First-principles data

Task: estimate the r2SCAN+rVV10 result for a Cs3LuI6(001) slab (space group C2) (remark: perhaps lowered by a distortion).
Answer: surface formation energy 0.20 J/m^2

Task: estimate the r²SCAN result for a BaAlGeF(102) slab (space group P4/nmm).
Answer: surface formation energy 0.55 J/m^2

Q: What does r²SCAN give for a La2PtO4(001) slab (space group I4/mmm) (remark: perhaps lowered by a distortion)?
A: The surface formation energy is 1.16 J/m^2.

Q: What does r²SCAN give for the (13-3) surface of Cu2SiSe3 (space group Cc) (remark: may be polar)?
A: The surface formation energy is 0.36 J/m^2.

Q: What does r²SCAN give for a CuMg3O4(100) slab (space group Pm-3m)?
A: The surface formation energy is 0.98 J/m^2.

Task: estimate the r2SCAN+rVV10 result for the (001) surface of NbW5 (space group Cmmm).
Answer: surface formation energy 3.69 J/m^2

Q: What does r²SCAN give for a Zr2Ga(001) slab (space group I4/mcm)?
A: The surface formation energy is 1.90 J/m^2.

Q: What does r2SCAN+rVV10 give for an Y6CoBi2(011) slab (space group Imm2)?
A: The surface formation energy is 1.03 J/m^2.

Task: estimate the r2SCAN+rVV10 result for a X2-yttrium orthosilicate(11-1) slab (space group C2/c).
Answer: surface formation energy 1.44 J/m^2

Task: estimate the r²SCAN result for an ordered ScMg0.5Zn1.5(10-14) slab (space group P-3m1).
Answer: surface formation energy 1.34 J/m^2

Q: What does r²SCAN give for the (101) surface of Sr2CaWO6 (space group I4/m) (remark: perhaps lowered by a distortion)?
A: The surface formation energy is 1.15 J/m^2.

Q: What does r²SCAN give for a Li4FeSbTe2O12(001) slab (space group P1) (remark: may be polar)?
A: The surface formation energy is 1.08 J/m^2.

Task: estimate the r²SCAN result for a Co4Ga3Ge(10-11) slab (space group R3).
Answer: surface formation energy 1.56 J/m^2

Q: What does r²SCAN give for a Mn2Rh(010) slab (space group Cmcm)?
A: The surface formation energy is 2.00 J/m^2.

Q: What does r²SCAN give for a CaCu10Zn2(111) slab (space group Fmmm)?
A: The surface formation energy is 1.33 J/m^2.

Q: What does r²SCAN give for a Hg5O4Br2(010) slab (space group Ibam)?
A: The surface formation energy is 0.20 J/m^2.

Task: estimate the r²SCAN result for a C15 CaPt2(100) slab.
Answer: surface formation energy 1.38 J/m^2

Q: What does r²SCAN give for a Zr2Pd2Au(010) slab (space group Cmcm)?
A: The surface formation energy is 1.53 J/m^2.

Q: What does r2SCAN+rVV10 give for an orthorhombic strontium hydride(100) slab?
A: The surface formation energy is 0.64 J/m^2.

Q: What does r²SCAN give for a ScNi4As2(301) slab (space group P4_2/mnm) (NSP calculation)?
A: The surface formation energy is 1.63 J/m^2.

Q: What does r²SCAN give for an YNiC2(102) slab (space group Amm2) (NSP calculation)?
A: The surface formation energy is 1.66 J/m^2.

Q: What does r²SCAN give for a NaCa3RuO6(10-10) slab (space group R-3c)?
A: The surface formation energy is 1.30 J/m^2.

Q: What does r2SCAN+rVV10 give for an ordered Mg0.25Zn0.75O(11-1) slab (space group Cm)?
A: The surface formation energy is 1.38 J/m^2.

Task: estimate the r²SCAN result for a (010) slab of BaLaInO4 (barium lanthanum indate) (space group Pca2_1).
Answer: surface formation energy 0.77 J/m^2